Simulation summary

At the DFT (PBEsol) level, SrGe2Sb2 [C2/m, monoclinic] shows a V/N of 27.6 Å3/atom.
According to HSE06 hybrid DFT, O-site Cl (next to 1 Ta) in Ta2VO6 [C2/m, monoclinic] (1/24 substitution) has a maximum local spin moment of 2.436 μB.
At the r²SCAN+D3(BJ) level, Bi-site Sb in tetradymite-type Bi2Te2Se (1/14 substitution) shows a ΔE_sub of 0.38 eV.
At the DD-RSH-CAM level, a neutral Zn vacancy (site 2 of 2) in MgCdZn6O8 [P3m1] (32-atom cell) shows a calculated electronic gap between occupied and empty levels of 1.988 eV, a net spin magnetization integrated over the cell of 2 μB and a maximum local spin moment of 0.783 μB.